{"compound": "an N dangling bond (backed by two Ga and one Al) near the interface of Si3N4 on the polar faces of Al0.25Ga0.75N", "system": "1.0 Å into the Al0.25Ga0.75N from interface 2, the N face, (000-1), of Al0.25Ga0.75N against Si3N4, total charge +1, reaction: N-H + H on an anion → bare N + H2", "method": "r2SCAN", "remark": "one path at one site in one model; the bonds that change differ from those named; a doubtful saddle; no saddle lies above both ends; more than one step, with one saddle converged; a lower spin state wasn't relaxed; not checked against measurements", "relative TS energy (reference: neutral dangling bond alone + H2 gas + hole at Ev of Al0.25Ga0.75N) [eV]": -0.56}